SevenNet-l3i5+D3(BJ) (machine-learned potential) gives H8TiP2F6 [P-3m1] a mean atomic volume of 10.2 Å3/atom.
PBEsol predicts that La2Pd4GaAl3 [P-4m2] (-2.4% uniaxial strain along [001]) has an electronic DOS in a window of about ±0.2 eV centered on the Fermi energy of 0.626 states/eV per atom and a uniaxial stress (tension positive) of -1.200 GPa.
optPBE-vdW predicts that Ca2RuAu3O6 [C2/m] (remark: doubtful: it includes the strain energy of another functional's geometry) has an E_form of -1.53 eV atom⁻¹.
PBEsol+DMFT gives TaCoNiGa [F-43m] a computed bandgap energy of 0.00 eV.
mBEEF predicts that CaH2 [Fm-3m] (biaxially strained by -1% in the (001) plane) has a strain energy of 0.752 meV atom⁻¹ and an average in-plane stress (tensile positive) of -1.088 GPa.
r2SCAN gives BaBiF6 [R-3m] (pressure: 8 GPa) an electronic DOS in a window of about ±0.2 eV centered on the Fermi energy of 0.390 states/eV per atom.
HSE06 predicts that BaCaCuZn4Ge3 [P-4m2] (biaxially strained by -3% in the (001) plane) has a mean atomic volume of 19.5 Å3/atom.
PBEsol gives ScAgCd2 [Fm-3m] a lowest zone-center optical phonon frequency (negative if imaginary) of 111.4 1/cm.
r2SCAN gives La2TiN2Te2 [I4/mmm] an E_form of -1.77 eV atom⁻¹.
PBEsol gives HfNi6Sb [P4/mmm] an E_form of -0.37 eV atom⁻¹.
PET-OMAD-S (machine-learned potential) gives MgCdZn2S4 [R3m] (+0.75% biaxial strain in the (0001) plane) a mean atomic volume of 21.6 Å3/atom.
In the lab, unstrained TiO2 (anatase, I41/amd) shows a hole mass of 0.8 m_e. r2SCAN gives brookite TiO2 [Pbca] (+1.5% uniaxial strain along [100], other dimensions held) an orientationally averaged effective hole mass (harmonic average) of 1.575 m_e, a strain energy of 2.074 meV atom⁻¹ and a uniaxial stress (tension positive) of 4.697 GPa.
r2SCAN predicts that PbSi4C4Sn [Cm] has an electronic DOS in a window of about ±0.2 eV centered on the Fermi energy of 0.134 states/eV per atom.
r2SCAN predicts that Co5Pt2Ni [R3m] has a mean atomic volume of 12.2 Å3/atom.
r2SCAN predicts that Cr3Ru [Pm-3n] (cell parameters taken from Cr3Co) has an electronic DOS in a window of about ±0.2 eV centered on the Fermi energy of 1.198 states/eV per atom, a Hill shear modulus of 139.0 GPa, a polycrystalline Young's modulus (Hill) of 373.4 GPa, an elastic stiffness constant C11 of 644.2 GPa, an elastic stiffness constant C12 of 274.1 GPa and an elastic stiffness constant C44 of 114.6 GPa.
WC predicts that MnHg3Se4 [P-43m] (AFM, alternating (111) planes) has a maximum local spin moment of 4.321 μ_B.